When an In atom (bonded to 5 O; to 6 O without the defect; 3.21 Å from the defect) at interstitial H (charge -1; as H on metal; nearest metals In at 1.8 Å, In at 2.8 Å, Zn at 2.9 Å, Ga at 3.2 Å and In at 3.2 Å) in amorphous oxide with a metal composition of In:Ga:Zn = 10:1:1 is calculated with HSE06 on r2SCAN geometries (remark: such values missed their lab check, which had only other elements; a learned potential made the glass; usually not the lowest form at this charge; includes a lasting rearrangement of the glass), the ¹¹⁵In C_Q is 243 MHz. When an In atom (bonded to 5 O; 3.66 Å from the defect) at interstitial H (charge -1; as a hydroxyl; nearest metals In at 2.5 Å, In at 2.7 Å, In at 2.7 Å, In at 2.7 Å and In at 2.8 Å) in amorphous indium-gallium oxide (2:1 In:Ga) is calculated with LAK on r2SCAN geometries (remark: such values missed their lab check, which had only other elements; a learned potential made the glass; metals trap two of the electrons, and in HSE06 such forms are almost never as stable as charge +1; includes a lasting rearrangement of the glass; the sign means little, as η is near 1), the ¹¹⁵In C_Q is -194 MHz. We ran r2SCAN with semicore states on an In atom (bonded to 5 O at 2.04 to 2.18 Å) in amorphous oxide with a metal composition of In:Ga:Zn = 1:3:2 (pristine structure from quench run 8) (remark: such values missed their lab check, which had only other elements; a learned potential made the glass) and found that its ¹¹⁵In C_Q is -145 MHz. When an In atom (neighbours O at 2.14, 2.19, 2.23, 2.27 and 2.50 Å; H at 1.79 Å; nearest metal In at 3.30 Å; 1.79 Å from the defect) at interstitial H (charge -1; as H on metal; nearest metals In at 1.8 Å, In at 2.2 Å, In at 2.8 Å, In at 3.0 Å and In at 3.3 Å) in amorphous indium-zinc oxide (5:1 In:Zn) is calculated with LAK on r2SCAN geometries (remark: such values missed their lab check, which had only other elements; a learned potential made the glass; the structure isn't a minimum in HSE06; usually not the lowest form at this charge), the ¹¹⁵In C_Q is -343 MHz and the quadrupolar asymmetry is 0.08. We ran LAK on r2SCAN geometries on an In atom (bonded to 6 O; 3.75 Å from the defect) at an O vacancy holding two H (charge 0; as two H on metals; the missing O was bonded to 2 In, 1 Ga and 1 Zn; nearest metals In at 2.0 Å, In at 2.2 Å, Ga at 2.3 Å, Zn at 2.8 Å and Ga at 3.3 Å) in amorphous oxide with a metal composition of In:Ga:Zn = 3:1:2 (remark: such values missed their lab check, which had only other elements; a learned potential made the glass; includes a lasting rearrangement of the glass) and found that its ¹¹⁵In C_Q is 351 MHz. We ran LAK on r2SCAN geometries on an In atom (bonded to 5 O at 2.08 to 2.37 Å) in amorphous oxide with a metal composition of In:Ga:Zn = 4:1:1 (pristine structure from quench run 6) (remark: such values missed their lab check, which had only other elements; a learned potential made the glass) and found that its ¹¹⁵In C_Q is -272 MHz. We ran LAK on r2SCAN geometries on an In atom (bonded to 6 O; 2.92 Å from the defect) at interstitial H (charge +1; as a hydroxyl; nearest metals Zn at 2.2 Å, In at 2.6 Å, In at 2.7 Å, In at 2.7 Å and In at 2.9 Å) in amorphous indium-zinc oxide (1:1 In:Zn) (remark: such values missed their lab check, which had only other elements; a learned potential made the glass) and found that its ¹¹⁵In C_Q is 182 MHz. We ran r²SCAN on an In atom (neighbours O at 2.14, 2.14, 2.15, 2.40 and 2.49 Å; H at 1.80 Å; nearest metal In at 3.16 Å; 1.8 Å from the defect) at an O vacancy holding one H (charge +1; as H on metal; the missing O was bonded to 3 In; nearest metals In at 2.0 Å, In at 2.5 Å, In at 3.2 Å, In at 3.3 Å and Ga at 3.5 Å) in amorphous oxide with a metal composition of In:Ga:Zn = 3:2:1 (remark: such values missed their lab check, which had only other elements; a learned potential made the glass) and found that its ¹¹⁵In C_Q is -325 MHz and its quadrupolar asymmetry is 0.28.